## Ca12Bi7Ge12SbO48 [R-3]
r2SCANh results
net spin moment: 0.00 Bohr magnetons per atom

## Cr8Hf7RuF48 [P-1]
r2SCAN+U results
elastic shear modulus: 18 GPa
tensile modulus: 38 GPa